Within CCSD(T)//PBE0-D3(BJ), the gas-phase reaction LaCl3(NHMe2) → LaCl3 + HNMe2 (remark: not checked against measurements) is found to have a bond dissociation enthalpy at 298 K of 141.7 kJ/mol. Within ωB97M-V//PBE0-D3(BJ), the gas-phase reaction Pb(NEtMe)2 → Pb(NEtMe) + NEtMe (remark: not checked against measurements) is found to have a bond dissociation enthalpy at 298 K of 186.4 kJ/mol, a Gibbs energy of reaction at 298 K and 1 bar of 128 kJ/mol, a Gibbs energy of reaction at 500 K and 1 bar of 87 kJ/mol and a Gibbs energy of reaction at 700 K and 1 bar of 46 kJ/mol. the gas-phase reaction SiCl3(OPh) → SiCl3 + OPh was studied in CCSD(T)//PBE0-D3(BJ) (remark: not checked against measurements), where its bond dissociation enthalpy at 298 K equals 415.5 kJ/mol. the gas-phase reaction MoBr4 → MoBr3 + Br was studied in ωB97M(2)//PBE0-D3(BJ), where its bond dissociation enthalpy at 298 K equals 282.0 kJ/mol. the gas-phase reaction GeCl3 → GeCl2 + Cl was studied in CCSD(T)//PBE0-D3(BJ), where its bond dissociation enthalpy at 298 K equals 174.3 kJ/mol. Within r2SCAN-D4//PBE0-D3(BJ), the gas-phase reaction AlBr3(PMe3) → AlBr3 + PMe3 (remark: this method missed its lab check) is found to have a bond dissociation enthalpy at 298 K of 156.4 kJ/mol. the gas-phase reaction SrF2 → SrF + F was studied in ωB97M-V//PBE0-D3(BJ) (remark: not checked against measurements), where its bond dissociation enthalpy at 298 K equals 575.8 kJ/mol, its Gibbs energy of reaction at 298 K and 1 bar equals 542 kJ/mol, its Gibbs energy of reaction at 500 K and 1 bar equals 519 kJ/mol and its Gibbs energy of reaction at 700 K and 1 bar equals 495 kJ/mol. the gas-phase reaction Ag(hfac)(C2H4) → Ag(hfac) + C2H4 (hfac: hexafluoroacetylacetonato) was studied in PBE0-D3(BJ) (remark: not checked against measurements), where its bond dissociation enthalpy at 298 K equals 119.1 kJ/mol and its reaction entropy at 298 K and 1 bar equals 159 J/(mol K). Within PBE0-D3(BJ), the gas-phase reaction InMe2Et → InMe2 + Et (remark: not checked against measurements) is found to have a bond dissociation enthalpy at 298 K of 231.0 kJ/mol and a reaction entropy at 298 K and 1 bar of 167 J/(mol K). the gas-phase reaction YCl2(OtBu) → YCl2 + OtBu was studied in PBE0-D3(BJ) (remark: not checked against measurements), where its bond dissociation enthalpy at 298 K equals 480.7 kJ/mol and its reaction entropy at 298 K and 1 bar equals 158 J/(mol K). Within ωB97M(2)//PBE0-D3(BJ), the gas-phase reaction Ga(guan) → Ga + guan (guan: N,N'-diisopropyl-2-dimethylamidoguanidinato) (remark: not checked against measurements) is found to have a bond dissociation enthalpy at 298 K of 367.8 kJ/mol. Within ωB97M-V//PBE0-D3(BJ), the gas-phase reaction Co(SiH3)(CO)4 → Co(CO)4 + SiH3 (remark: not checked against measurements) is found to have a bond dissociation enthalpy at 298 K of 228.6 kJ/mol, a Gibbs energy of reaction at 298 K and 1 bar of 175 kJ/mol, a Gibbs energy of reaction at 500 K and 1 bar of 138 kJ/mol and a Gibbs energy of reaction at 700 K and 1 bar of 102 kJ/mol. the gas-phase reaction WCl5(OMe2) → WCl5 + Me2O was studied in ωB97M(2)//PBE0-D3(BJ) (remark: this method missed its lab check; spin-orbit coupling is treated only roughly), where its bond dissociation enthalpy at 298 K equals 81.1 kJ/mol. Within PBE0-D3(BJ), the gas-phase reaction Hf(MeCp)(NEt2)3 → Hf(MeCp)(NEt2)2 + NEt2 (remark: not checked against measurements) is found to have a bond dissociation enthalpy at 298 K of 351.3 kJ/mol and a reaction entropy at 298 K and 1 bar of 228 J/(mol K). Within ωB97M-V//PBE0-D3(BJ), the gas-phase reaction Mn(iPr-amd)2 → Mn(iPr-amd) + iPr-amd (iPr-amd: N,N'-diisopropylacetamidinato) (remark: not checked against measurements) is found to have a bond dissociation enthalpy at 298 K of 404.5 kJ/mol, a Gibbs energy of reaction at 298 K and 1 bar of 345 kJ/mol, a Gibbs energy of reaction at 500 K and 1 bar of 300 kJ/mol and a Gibbs energy of reaction at 700 K and 1 bar of 256 kJ/mol. the gas-phase reaction Te(NH2)2 → Te(NH2) + NH2 was studied in PBE0-D3(BJ) (remark: not checked against measurements), where its bond dissociation enthalpy at 298 K equals 226.3 kJ/mol and its reaction entropy at 298 K and 1 bar equals 161 J/(mol K).